| Crystal | Symmetry | Case | Method | Remark | Result |
|---|---|---|---|---|---|
| Si3As4 | P31c, no. 159 | Ga on the Si site (site 2 of 2), 1-in-12 replacement | MACE-MPA-0 (machine-learned potential) | - | substitution energy E_sub -0.42 eV |
| VMoCo2Si2 | P-4m2, no. 115 | - | WC | doubtful | electronic density of states near the Fermi level (within about 0.4 eV) 0.728 states/eV per atom |